According to r2SCAN, GdAg2 (I4/mmm) has a shortest Ag–Ag distance of 3.02 angstrom and a Gd–Ag nearest-neighbor distance of 3.05 angstrom.
At the HSE06 level, Pm₂PrRb₃Te₆ (C2/m) (remark: 4f levels left out) shows a computed smallest direct band-gap energy Eg,dir of 2.47 eV, a computed fundamental gap including spin–orbit effects of 1.62 eV and a computed direct gap Eg,dir with spin-orbit coupling included of 2.35 eV.
At the r2SCAN+U level, CrNb₃O₂₄P₆ (R3) shows an elastic tensor component C15 of -0.8 GPa.
At the r2SCAN+rVV10 level, As₂La₂Pt (P6₃/mmc) shows a shear modulus G of 42.1 GPa, a Young modulus of 110 GPa, a ν of 0.31, a mass density of 8.23 g/cc, an incompressibility K of 93.4 GPa and a universal anisotropy index A^U of 0.17.
At the r2SCAN level, MgSc2F8 (C2/m) shows a volume of 11.8 Å3/atom.
According to r2SCAN, AsNZr₂ (P6₃/mmc) has an absorptive part of the interband relative permittivity at 3 eV of 20 and an absorptive part of the interband relative permittivity at 5 eV of 7.5.
At the r2SCAN level, PaTc2Ga (P4/mmm) shows an absorptive part of the interband relative permittivity at 0.5 eV of 53, an absorptive part of the interband relative permittivity at 0.75 eV of 47, an absorptive part of the interband relative permittivity at 1 eV of 27, an absorptive part of the interband relative permittivity at 1.25 eV of 17, an absorptive part of the interband relative permittivity at 1.5 eV of 20 and an absorptive part of the interband relative permittivity at 2 eV of 22.
At the r2SCAN level, GaGe₂In₂RhSc₃ (Amm2) shows a volume of 18.9 Å3/atom.